First-principles data

When intermetallic TaNi₂Rh (I4/mmm) is calculated with r²SCAN+rVV10, the formation energy per atom is -0.41 eV per atom.